DFT results

Niobium-site iron in B-Nb$_{2}$O$_{5}$ was studied in DFT-r2SCAN (remark: this charge state isn't settled), where its Fe–O nearest-neighbour bond length for charge 0 equals 1.69 Å, its Fe off-site displacement, q = 0 equals 0.17 Å, its Fe–O nearest-neighbour bond length for charge -3 equals 1.93 Å and its Fe off-site displacement, q = -3 equals 0.09 Å.